Q: What does DFT (r2SCAN) give for zinc-blende SnGe (biaxially strained by -2.25% in the (110) plane)?
A: The density of states within about 0.2 eV of the Fermi energy is 0.018 states/eV per atom, the strain energy is 11.89 meV/atom and the half-trace of the in-plane stress tensor (compression negative) is -2.888 GPa.

Task: estimate the optB88-vdW result for Pd2In3 in #164 (+2.4% strain along the [0001] axis, no transverse cell relaxation).
Answer: density of states within about 0.2 eV of the Fermi energy 0.335 states/eV per atom and applied uniaxial stress (σ > 0 for tension) 3.066 GPa

Task: estimate the HISS+SOC result for Ta2Ru2RhCo3 in C2/m.
Answer: density of states within about 0.2 eV of the Fermi energy 0.447 states/eV per atom

Q: What does DFT (r2SCAN) give for W2MnSe4Te2 in #156 (remark: not the ground state)?
A: The density of states within about 0.2 eV of the Fermi energy is 0.149 states/eV per atom, the near-E_F spin polarization is 56.56 % and the largest on-site spin moment is 3.425 Bohr magnetons.

Task: estimate the OFR2 result for YPd in #63.
Answer: density of states within about 0.2 eV of the Fermi energy 0.676 states/eV per atom and ⟨v_F⟩ 4.740 10⁵ m/s

Task: estimate the hybrid DFT (HSE06) result for CoPdP in #129.
Answer: density of states within about 0.2 eV of the Fermi energy 0.164 states/eV per atom

Task: estimate the DFT (r2SCAN) result for beta-PdCu (biaxially strained by -1% in the (111) plane).
Answer: density of states within about 0.2 eV of the Fermi energy 0.799 states/eV per atom, ⟨v_F⟩ 3.513 10⁵ m/s, strain energy 2.802 meV/atom and half-trace of the in-plane stress tensor (compression negative) -3.467 GPa

Q: What does hybrid DFT (HSE06) give for Ta2Fe3Mn in #166?
A: The density of states within about 0.2 eV of the Fermi energy is 0.468 states/eV per atom, the near-E_F spin polarization is 61.14 % and the largest on-site spin moment is 3.357 Bohr magnetons.

Q: What does hybrid DFT (HSE06) give for CSi3 in P-6m2?
A: The density of states within about 0.2 eV of the Fermi energy is 0.097 states/eV per atom.

Task: estimate the HSE12s+SOC result for Y2In2S in #166 (+2% biaxial strain parallel to (0001), zero out-of-plane strain).
Answer: density of states within about 0.2 eV of the Fermi energy 0.514 states/eV per atom, strain energy 7.441 meV/atom and half-trace of the in-plane stress tensor (compression negative) 2.152 GPa

Q: What does DFT (PBEsol) give for PdGaO2 in P63/mmc?
A: The density of states within about 0.2 eV of the Fermi energy is 0.121 states/eV per atom, the arithmetic mean of the Voigt and Reuss shear moduli is 76.84 GPa, the aggregate Young's modulus Y (VRH) is 202.8 GPa, the C11 is 276.3 GPa, the C12 is 110.6 GPa and the C13 is 103.3 GPa.

Q: What does DFT-LDA give for Co2AlSi2 in P-3m1 (+2% biaxial strain in the (0001) plane)?
A: The density of states within about 0.2 eV of the Fermi energy is 0.311 states/eV per atom, the strain energy is 11.04 meV/atom and the half-trace of the in-plane stress tensor (compression negative) is 7.288 GPa.